Formula & Space group & Case & Method & Shortest interatomic distance from P in the bulk crystal (charge state +1) [Å] & Löwdin charge of P in the bulk, charge state +1 [e] \\
\hline
hexagonal CSi & P6$_3$mc, #186 & C-site P impurity at the basal 90° Shockley partial dislocation with Si core, 4H polytype, Burgers vector 1/3⟨1-100⟩, line along ⟨11-20⟩, glide plane (0001), core structure: glide set, with the single-period reconstruction, one defect per 12.3 Å of line & r²SCAN & 2.15 & -0.11 \\